Computed values

crystal; space group; method; computed band gap [eV]; measured
ilmenite-type zinc metatitanate; No. 148; DFT-PBEsol; 3.1; band gap 3.06 eV
hexagonal In3Ru2Sc3; No. 189; hybrid DFT (HSE06); 0.0; -